formula & space group & case & functional & remark & result \\
\hline
AlMe2Cl adsorbed on Si(100)-(2×1), with one NH2 and one H on each dimer, and every NH2 on the same side of the row & - & coverage 0.85 per nm², intact & CCSD(T)-corrected RPA+rSE//r²SCAN+rVV10 & not checked against measurements; counts from the monomer, though the vapour can be largely dimers & adsorption energy (negative if bound) -1.60 eV \\
Ir & Fm-3m & unsupported (111) film with a thickness of 3.11 nm, made, 14 atomic layers, with 7.8 H atoms/nm² adsorbed in an ordered layer on the top face, 300 K, current along [10-1] & PBEsol on rescaled r²SCAN geometries & not checked against measurements & ballistic conductance per unit width 60.0 G₀/nm; Sharvin conductance per unit area 1.50 ×10¹⁵ S/m²; (G_bal/A)/(G_bal/A)_bulk 0.735; conductivity normalised by its bulk value at the same constant τ 0.552; ballistic conductance normalized to the clean-film value in the same crystallographic direction 0.855 \\
a-Si3N4 surface bearing 4.3 NH2 groups and 4.3 NH groups per nm² & - & bis(dimethylamino)dimethylsilane adsorbed, 1.16 nm² cell, gas at 10 Pa & transition-state theory on optB88-vdW//r²SCAN+rVV10 & not checked against measurements; one patch of a glass that a learned potential made; the slab has a lower form & log10 θeq of the intact molecule at 250 °C, neglecting reactions -6.1 \\
rearranged form of amorphous SiO2 with F & - & one impact of a neutral 5 eV Cl atom, incident along the normal, aimed at a point 0.1 Å from the highest Si atom, on a line that passes 0.89 Å from F 0.8 Å above the top and 0.10 Å from Si 0.4 Å below the top, slab at 0 K, at the moment of the greatest force on the projectile & r²SCAN & not checked against measurements; one trajectory, not a mean; a learned potential made the glass & potential energy referenced to the undisturbed surface and a distant projectile 1.61 eV \\
Mo(110) surface with a 1/2 ML (2×1) oxygen overlayer in threefold sites & - & Cl atom (bonded to Ti, and to Mo of the surface) of intact adsorbed TiCl4, coverage 0.89 per nm² & r²SCAN ΔSCF on r²SCAN+rVV10 geometries & its lab check passed, but had no case like this; partly dissociated, with a bond stretched by over 18%; at best metastable, as a reacted form is lower & Cl 2p3/2 BE (vs. EF, one-point calibration to experiment) 198.85 eV \\
solute carbon at the asymmetric (10 -6 -4 1)/(8 -6 -2 -9) interface between two hcp ruthenium grains misoriented by 70° & - & lowest arrangement found, 7.94 solute atoms per nm² & GGA-PBEsol & not checked against measurements; the solute changed the boundary's structure & per-solute average segregation energy vs. the ground-state site in bulk Ru, negative if bound -1.43 eV \\
H⁺ dissociation from C2H4N3⁺ (the conjugate acid of C2H3N3) in aqueous medium & - & ligand, in any protonation state: 1,2,3-triazole & ωB97M-V/SMD//B3LYP-D4 with 12 explicit outer waters plus a DLPNO-CCSD(T) correction found without them & the method's mean absolute error on like measurements is 1.0 log units & acid dissociation constant (pKa) at 25 °C -0.1 \\
gas-phase reaction Hf(CH3O)3Cp + SiH(OSiH3)3 → Hf(Si(OSiH3)3)(CH3O)2Cp + CH3OH & - & second reactant: a molecular model of a hydride; surface modeled: silica & ωB97X-D3(BJ) & - & Hf–O bond distance (reacting bond, first reactant) 1.94 Å; MBO(Hf–O) for the reacting bond in the first reactant 1.02; net charge on the Hf atom in reactant 1 by Hirshfeld partitioning 0.73 e; second reactant's reacting H–Si bond length 1.47 Å; Mayer bond index for the H-Si bond that reacts in the second reactant 0.97 \\
reduced-density amorphous InGaZnO4 (ρ = 4.75 g cm⁻³) & - & Zn atom (bonded to 3 O; 3.82 Å from the defect) at interstitial H (charge -1; as H on metal; nearest metals Ga at 1.6 Å, In at 2.2 Å, Zn at 3.5 Å, Zn at 3.8 Å and In at 4.0 Å) & r²SCAN & not checked against measurements; a learned potential made the glass; usually not the lowest form at this charge; without the cell's charged background, about 0.2 eV higher per unit of positive charge; with the core hole its sign may differ & Zn 1s binding energy shift without final-state effects, relative to the Zn average in the defect-free film 0.59 eV; initial-state ΔBE(Zn 1s) vs. the same atom without the defect 0.02 eV \\
gaseous Ir(OH) & - & name: hydroxoiridium & binary-encounter-Bethe (BEB) theory on Hartree-Fock orbitals with an ωB97M-V threshold & not checked against measurements; its ionization threshold is unsure; Hartree-Fock's electronic state may differ from DFT's & maximum total electron-impact ionization cross section 8.16 Å²; position of the maximum in the electron ionisation cross-section 77 eV \\
Mo native oxide, modeled as a-MoO3 with 4.1 OH/nm² & - & reaction Ru(EtCp)2 → C14H17Ru* + H* (by C-H scission; Ru(EtCp)2 = bis(ethylcyclopentadienyl)ruthenium), 1.46 nm² cell & optB88-vdW//r²SCAN+rVV10 & r2SCAN+rVV10 missed its lab check on barriers; a lower path may exist; an electron probably moves on adsorption; its electronic state is in doubt; one patch of a glass that a learned potential made; the adsorbed molecule is an ion & ETS − EIS, with the adsorbed state as initial state (IS) 1.51 eV \\
wurtzite AlN with Gd on 33.3% of the cation sites & - & stress-free, one quasi-random Al32Gd16N48 cell, uniform polarization reversal through the layered hexagonal structure & r²SCAN+rVV10 & this method missed its lab check; real films switch at far lower fields & forward-switching intrinsic Ec, from the steepest gradient of the energy–polarization path 26.2 MV/cm; ideal coercive field from the steepest point of the switching energy profile, backward 28.7 MV/cm \\
tetragonal SrTiO3(001) (clean, SrO-terminated) & - & etch step CF3I(g) → CF3 (on 1 O and 2 Sr) + I (on 2 Sr) (CF3I breaking its C-I bond), 1.21 nm² cell & ωB97M-V//r²SCAN+rVV10 & not checked against measurements & forward activation barrier starting from the adsorbed reactant 1.96 eV; transition-state energy vs. reactants at infinite separation 1.16 eV; reverse barrier 4.92 eV \\
C1 Ta1 & Fm-3m & migration of the fluorine interstitial, at rest F takes a site of C and pushes that atom out, at the highest saddle for diffusion in three dimensions, F next to 1 C and 3 Ta, host C displaced off the lattice sites & r²SCAN & - & q_Bader(F) -0.80 e; V_Bader(F) 7.6 Å³ \\
monoclinic HfO2 & P21/c & C on O's site, on the O site with 3 Hf neighbours at a mean 2.08 Å, net spin 1 μB at charge +1 and 0 μB at charge 0, in a metastable form at charge 0 & HSE & it has rearranged away from the named sites; one charge is never the lowest (negative U) & (0/+1) charge transition level above the VBM 3.41 eV; (0/+1) charge transition level below the CBM 2.31 eV \\
amorphous phase of In-Ga-Zn-O with 2:1:3 cation stoichiometry & - & O atom (bonded to 1 In, 1 Ga and 1 Zn; to 1 In, 1 Ga and 2 Zn without the defect; 1.76 Å from the defect) at an O vacancy (charge +2; the missing O was bonded to 2 In, 1 Ga and 1 Zn; nearest metals In at 2.2 Å, Ga at 2.3 Å, In at 2.3 Å, Zn at 2.9 Å and Zn at 3.4 Å) & HSE06 on r²SCAN geometries & such values missed their lab check; a learned potential made the glass; includes a lasting rearrangement of the glass & nuclear quadrupole coupling constant C_Q of ¹⁷O 4.17 MHz \\